Calculated properties

| Compound | Symmetry | System | Method | Remark | Result |
|---|---|---|---|---|---|
| MoRu4Co3 | Cmm2 | - | MS-PBEl | - | electronic density of states near the Fermi level (within about 0.4 eV) 0.980 states/eV per atom; spin polarization ratio near the Fermi energy -4.68 %; maximum local spin moment 1.242 μ_B |
| Pd13Sn2 | P-1 | neutral Pd vacancy (site 3 of 7), periodic cell with 30 atoms | DFT-PBEsol | - | electronic density of states near the Fermi level (within about 0.4 eV) 0.987 states/eV per atom |
| LaSe2 | P2_1/c | (001) surface, 4.2 Å slab | DFT (r2SCAN) | - | conduction band minimum below the vacuum level 3.8 eV |
| LaPt | Cmcm | - | DFT (r2SCAN) | - | V/N 25 Å3/atom |
| ScOF | Pnma | P dopant on an O site, 1 in every 16 substituted | MACE-MPA-0+D3(BJ) (machine-learned potential) | - | substitution energy E_sub 8.8 eV |
| MgGa6Al | P4/mmm | neutral Mg vacancy, pure-element reservoirs, 32-atom supercell | MS0 | doubtful: it includes the strain energy of another functional's geometry | defect formation enthalpy ΔHf 0.7 eV |
| Co2PdNi | P-6m2 | (11-20) surface, 3.8 Å film | DFT-PBEsol | - | electronic density of states near the Fermi level (within about 0.2 eV) 1.585 states/eV per atom; spin polarization ratio near the Fermi energy -77.49 %; maximum local spin moment 2.005 μ_B |
| SrSnS2F | P4/nmm | - | r²SCAN+SOC | - | electronic density of states near the Fermi level (within about 0.2 eV) 0.173 states/eV per atom |
| PtPd3Ga4 | R3 | Zn dopant on a Ga site (next to 6 Ga, 6 Pd and 1 Pt), 1 in every 16 substituted | DFT-PBEsol | doubtful: the k-mesh, or the interpolation on it, may be too coarse | electronic density of states near the Fermi level (within about 0.4 eV) 0.319 states/eV per atom |
| LaPdAg2In4 | R-3m | (10-10) surface, 5.4 Å slab | AM05 | - | electronic density of states near the Fermi level (within about 0.2 eV) 0.566 states/eV per atom |
| Zr3Se4Te2 | - | S dopant on a Te site in a sheet, dopant: S, 25% | DFT (LDA) | - | conduction band minimum below the vacuum level 5.3 eV |
| ZrGeO4 | I4_1/amd | - | SevenNet-l3i5+D3(BJ) (machine-learned potential) | - | minimum optical phonon frequency ω_min at the Γ point (imaginary modes negative) 105.3 1/cm |
| Ag2CdSnTe3Se | Cm | - | M06-2X | - | median optical excitation energy 7.047 eV |
| Pd3AuTe8 | C2/m | Cu dopant on an Au site, 1 in every 4 substituted | DFT (r2SCAN) | - | electronic density of states near the Fermi level (within about 0.4 eV) 0.473 states/eV per atom |
| BiInSe3 | Pnma | (010) surface, 8.2 Å slab | hybrid DFT (HSE06) | - | ⟨dNN⟩ 2.628 Å; height difference between the highest and lowest nuclei in the film 7.570 Å; shortest interatomic contact 2.539 Å |
| pinchite (Hg5O4Cl2) | - | neutral native O interstitial, pure-element reservoirs, 44-atom supercell | r²SCAN+D4 | - | defect formation enthalpy ΔHf 1.4 eV |